a single Pd adatom at a close-packed step of Al(100) | r2SCAN+rVV10 | distance to the nearest Al atom (at the step's foot): 2.43 Å | magnitude of its Hirshfeld spin moment (at the step's foot): 0.00 μB